amorphous Si45Y34Ta21 oxide; DFT-HSE06 (remark: a learned potential made the glass); theoretical E_g (with band tails) 5.25 eV
melt-quenched amorphous HfO2-Al2O3-SrO (molar ratio 84:6.4:9.6); r2SCAN+rVV10 (remark: a learned potential made the glass); gravimetric density 8.388 g/cm³; E-modulus 132 GPa; average cation coordination 6.25; average nearest-neighbor bond length 2.140 Å; formation energy per atom (E_form) -3.65 eV/atom
amorphous B37N28H27Si8 at 1.893 g/cm³; r2SCAN+rVV10 (remark: a learned potential made the glass); E-modulus 106 GPa; average nearest-neighbor bond length 1.607 Å; formation energy per atom (E_form) -0.558 eV/atom; hydrostatic pressure P 1.8 GPa
melt-quenched amorphous Te78Ge15Se7; r2SCAN with HSE06's shift (remark: a learned potential made the glass; this method failed a lab check: Tauc gap, between like materials); theoretical band gap energy by the Tauc method 0.701 eV
melt-quenched amorphous Sb48Te40In12; r2SCAN+rVV10 (remark: a learned potential made the glass); gravimetric density 6.021 g/cm³; E-modulus 26.5 GPa; average number of nearest neighbors per atom 3.04; average nearest-neighbor bond length 2.912 Å; formation energy per atom (E_form) -0.0320 eV/atom
melt-quenched amorphous Te87Sn13; r2SCAN+rVV10 (remark: a learned potential made the glass); gravimetric density 5.868 g/cm³; E-modulus 20.5 GPa; average number of nearest neighbors per atom 2.66; average nearest-neighbor bond length 2.920 Å; formation energy per atom (E_form) 0.0487 eV/atom
amorphous Si oxynitride with 37% N; DFT-HSE06 (remark: a learned potential made the glass); theoretical E_g (with band tails) 4.38 eV
melt-quenched amorphous Al2O3–La2O3–BaO–ZrO2 (22.5 mol% Al2O3, 18.3 mol% La2O3, 29.6 mol% BaO, 29.6 mol% ZrO2); r2SCAN+rVV10 (remark: a learned potential made the glass); gravimetric density 4.988 g/cm³; E-modulus 77.0 GPa; average cation coordination 5.79; average nearest-neighbor bond length 2.315 Å; formation energy per atom (E_form) -3.45 eV/atom
melt-quenched amorphous HfO2–Nb2O5 (78.8 mol% HfO2, 21.2 mol% Nb2O5); r2SCAN with HSE06's shift (remark: a learned potential made the glass); theoretical band gap energy by the Tauc method 4.31 eV; RI at 633 nm 2.184
amorphous Si35Al28B20Mg17 oxide; r2SCAN with HSE06's shift (remark: a learned potential made the glass); theoretical band gap energy by the Tauc method 6.56 eV; RI at 633 nm 1.555
amorphous Hf59Si30Al11 oxide; r2SCAN+rVV10 (remark: a learned potential made the glass); gravimetric density 6.436 g/cm³; E-modulus 107 GPa; average cation coordination 5.31; average nearest-neighbor bond length 1.962 Å; formation energy per atom (E_form) -3.39 eV/atom
amorphous Ta45La37Hf18 oxide; r2SCAN with HSE06's shift (remark: a learned potential made the glass); theoretical band gap energy by the Tauc method 4.99 eV; RI at 633 nm 2.084
melt-quenched amorphous HfO2–Ta2O5 (76.5 mol% HfO2, 23.5 mol% Ta2O5); DFT-r2SCAN (remark: a learned potential made the glass); ε(0) 18.8
melt-quenched amorphous La2O3–Al2O3–SiO2 (45 mol% La2O3, 21.7 mol% Al2O3, 33.3 mol% SiO2); DFT-HSE06 (remark: a learned potential made the glass); theoretical E_g (with band tails) 5.34 eV
amorphous Ge38Te35Se27; r2SCAN with HSE06's shift (remark: a learned potential made the glass); RI at 1550 nm 3.566
melt-quenched amorphous Si0.7Ba0.25Al0.05O0.46N0.85; DFT-r2SCAN (remark: a learned potential made the glass); ε(0) 10.7